Computed values

an extra Y atom in organosilicate glass (SiCOH) with one methyl group to three Si, charge 0, mean over cells' lowest sites by r2SCAN+rVV10 on r2SCAN geometries (remark: not checked against measurements; the glass is a bond-switching model) -> solution energy with bulk yttrium as the reference state 0.40 eV, solution energy relative to an isolated Y atom -3.93 eV
α-cristobalite SiO2(101) with 4.9 single silanols per nm², C atom (in C4H13MoN2O; bonded to 3 H and N; one of 4 alike) of the adsorbed product of the step O-Mo(NMe2)3* + H2O → O-Mo(NMe2)2(OH)* + HNMe2 (earlier: Mo(NMe2)4 binds at O-H and loses NMe2 as HNMe2), coverage 0.61 per nm² by r2SCAN on r2SCAN+rVV10 geometries (remark: not fully relaxed in its magnetic state; the product may have lower forms) -> ground-state q_Bader(C) 0.31 e, final-state partial charge on C from Bader analysis, including the charge of the core hole -0.79 e, Bader electron gain ΔN of the adsorbate in response to core ionization (overestimates the transferred charge) 0.11, spread of the C 1s initial-state shifts across like atoms (highest minus lowest) 0.34 eV
amorphous In-Ga-Zn oxide (In:Ga:Zn = 1:1:4), O atom (bonded to 1 In and 2 Zn; to 2 In and 2 Zn without the defect; 1.54 Å from the defect) at interstitial H (charge -1; as a hydroxyl; nearest metals Zn at 2.3 Å, Zn at 2.5 Å, Zn at 2.5 Å, Zn at 2.6 Å and Zn at 2.9 Å) by DFT (r2SCAN) (remark: such values missed their lab check; a learned potential made the glass; metals trap two of the electrons, and in HSE06 such forms are almost never as stable as charge +1; includes a lasting rearrangement of the glass) -> ¹⁷O QCC (C_Q) 2.42 MHz, ηQ 0.38
AlH[CH3C(NCH3)2] adsorbed on Al/Ru-terminated RuAl(110), Me-amd: N,N'-dimethylacetamidinate by rev-vdW-DF2 -> nearest surface Ru distance from adsorbate Al 2.45 Å, shortest bond from adsorbate Al to surface Al 2.90 Å, nearest surface Ru distance from adsorbate H 1.69 Å, aluminum–nitrogen bond length in the adsorbate 1.93 Å, maximum C-N bond length within the adsorbate 1.44 Å, aluminum–carbon bond length in the adsorbate 2.35 Å
CO2(ads) on O-precovered Ru(10-15) with an O areal density of 14.8 × 10^14 cm⁻², supercell area of 1.35 nm² by RPBE//rev-vdW-DF2 (remark: the same calculation in rev-vdW-DF2 missed its lab check on clean surfaces; the search may have missed a lower arrangement of the layer; it binds differently on the clean surface) -> change in adsorption energy relative to the clean surface (positive = weaker binding) 0.59 eV
interstitial H at the Al-terminated θ-CuAl2(001)/Ta-terminated WC-type TaN(0001) coincidence interface, areal solute density 1/1.08 nm⁻², commensurate 3:15 surface cells, θ = 15°, ε(TaN) = 0.1%, -3.7% by DFT (r2SCAN) (remark: not checked against measurements; an idealized interface, with no sites tried inside the TaN) -> most negative segregation energy from an interstitial site in bulk CuAl2 (negative if segregation is favoured) -0.35 eV
cuprite (Cu2O), Zn dopant on a Cu site next to an O-site vacancy (ZnCu–VO), lowest formation energy configuration for each q by hybrid DFT (HSE06) (remark: not checked against measurements) -> shift of the defect formation energy on -1.5% hydrostatic volume change, q = +1, Fermi level pinned at the valence band maximum -177 meV, shift of the defect formation energy on +1.5% hydrostatic volume change, q = +1, Fermi level pinned at the valence band maximum 163 meV, change in defect formation energy at -2% biaxial strain in the (001) plane, most favorable orientation, charge state +1, Fermi level at the VBM -10 meV, change in defect formation energy at +2% biaxial strain in the (001) plane, most favorable orientation, charge state +1, Fermi level at the VBM 161 meV, ΔE_form (-1% strain, uniaxial stress ∥ [110], q = +1, EF at VBM, most stable orientation) 12 meV, ΔE_form (+1% strain, uniaxial stress ∥ [110], q = +1, EF at VBM, most stable orientation) 30 meV
AlCo [Pm-3m, No. 221], stretched along [100] with all other stress components relaxed to a constant 4 GPa hydrostatic pressure, stress and strain in excess of their hydrostatic values by DFT (r2SCAN) (remark: run without spin, though a magnetic state lies lower at the highest stress) -> min. phonon freq. (22.5% tensile strain, small-supercell q-points, excl. Γ acoustic modes, imaginary if < 0) 1.73 THz